{"compound": "rhombohedral MgB2ZrO6", "space_group": "R-3, rhombohedral", "system": "(0001) plane strained biaxially by -2.25%, remaining dimensions unchanged", "method": "HSE06@PBE", "computed min. direct gap [eV]": 6.697}
{"compound": "MgZnO2", "space_group": "P3m1", "system": "-1.6% uniaxial strain along [0001]", "method": "DFT-PBE", "cell volume per atom [Å^3/atom]": 12.2}
{"compound": "trigonal Zn6SSe5", "space_group": "P3m1, trigonal", "method": "PET-MAD-S 1.6 (machine-learned potential)", "elastic tensor component C44 [GPa]": 24.75, "Poisson's ratio ν_H in the Hill approximation": 0.296, "longitudinal wave speed c_L in a polycrystal [km/s]": 4.478, "S-wave velocity of the polycrystalline material [km/s]": 2.409, "Debye temperature from elastic constants [K]": 284.8}
{"compound": "monoclinic ScYN2", "space_group": "C2/m, monoclinic", "method": "SevenNet-l3i5 (machine-learned potential)", "remark": "without LO-TO splitting", "highest Γ-point phonon frequency [1/cm]": 592}